r2SCAN+rVV10 predicts that LaMnSi2(001) surface (No. 63) (4.0 Å thick) (remark: doubtful: it includes the strain energy of another functional's geometry) has a surface energy of 1.45 J/m². LDA predicts that InGaAl2Sb4(010) surface (No. 8) (11.0 Å thick) (remark: doubtful: it includes the strain energy of another functional's geometry) has a surface energy of 0.62 J/m². PET-MAD-S 1.6 (machine-learned potential) predicts that ordered Mg0.25Zn0.75O(010) surface (No. 8) (6.5 Å thick) has a surface energy of 1.25 J/m². PBE predicts that the (11-20) surface of CoNi2Si6 (P-3m1) (3.8 Å film) (remark: doubtful: it includes the strain energy of another functional's geometry) has a surface energy of 1.44 J/m².